Computed values

DFT (PBEsol) predicts that N replacing O in the TiN(001) / a-ZrO₂ / TiN(001) stack with 5.2 O atoms per nm² in excess (site coordinated to 1 Ti and 2 Zr, 2.0 Å from the electrode's surface plane at interface 1, 8.6×10¹³ cm⁻²) (remark: one site in one model; only its sign was checked against measurements) has a shift of the electron barrier (positive if the effective work function rises) of 0.11 eV.
LAK on r2SCAN geometries predicts that an O atom (bonded to 4 In; 3.85 Å from the defect) at interstitial H (charge -1; as H on metal; nearest metals In at 1.7 Å, In at 1.9 Å, In at 2.7 Å, In at 2.8 Å and In at 3.4 Å) in In-Zn-O in the amorphous phase (In:Zn at. ratio 1:1) (remark: such values missed their lab check; a learned potential made the glass; usually not the lowest form at this charge) has a quadrupole coupling C_Q of ¹⁷O of -1.33 MHz.
r2SCAN+rVV10 predicts that the reaction Hf* + 4 F* + C2H6(g) → Hf vacancy + HfF3(C2H5)(g) + HF(g) at a top Hf atom (originally bonded to already come out onto the surface, 6.3 Å from its site, and has 6 F) on m-HfO₂(-111) fluorinated to 18.3 F per nm² (with surface reconstruction, 1.31 nm² surface cell) (remark: this method missed its lab check on which materials etch; the surface has many rebuilt forms, and lower ones may exist; the surface is metastable, as it has a lower form) has an overall reaction energy per atom removed of 5.20 eV.
LAK on r2SCAN geometries predicts that 4H-SiC (P63mc) with Sb on 2.78% of the C sites (1.3×10²¹ cm⁻³) (periodic array of neutral dopants, site beside 4 Si (hexagonal), at the undoped r2SCAN lattice, site symmetry 3m, no spin-orbit coupling) (remark: the same calculation in HSE06 missed its lab check; another form is close in energy, and other methods may prefer it) has a calculated change in the band gap (undoped host with as many electrons in jellium) of -0.034 eV, an optical effective mass (undoped host with as many electrons in jellium) of 0.454 m_e and a unscreened plasma energy (undoped host with as many electrons in jellium) of 2.02 eV.